DFT results

| crystal | case | theory | remark | equilibrium length of the product's newly created Ti-O bond [Å] |
|---|---|---|---|---|
| OH-covered a-Ta$_{2}$O$_{5}$ with 4.7 OH sites per nm² | reaction O-TiCl3* + H2O → O-TiCl2(OH)* + HCl (co-reactant's ligand exchange; following O-H* + TiCl4 → O-TiCl3* + HCl; the grafted Ti is bonded to two O and one OH of the surface), simulation box cross-sectional area: 1.27 nm2 | r2SCAN+rVV10 | one patch of a glass that a learned potential made | 1.79 |